{"formula": "ThOS", "sg": "P4/nmm", "case": "holes", "xc": "HSE06 + SOC", "thermoelectric power at room temperature and a carrier density of 1e+18 cm⁻³ [μV/K]": 493, "thermoelectric power at room temperature and a carrier density of 1e+19 cm⁻³ [μV/K]": 299, "thermoelectric power at room temperature and a carrier density of 1e+20 cm⁻³ [μV/K]": 128, "thermoelectric power at room temperature and a carrier density of 1e+21 cm⁻³ [μV/K]": 33}
{"formula": "barium iodide", "sg": "P6̄2m", "case": "electrons", "xc": "r2SCAN + SOC", "thermoelectric power at room temperature and a carrier density of 1e+18 cm⁻³ [μV/K]": -415, "thermoelectric power at room temperature and a carrier density of 1e+19 cm⁻³ [μV/K]": -223, "thermoelectric power at room temperature and a carrier density of 1e+20 cm⁻³ [μV/K]": -73}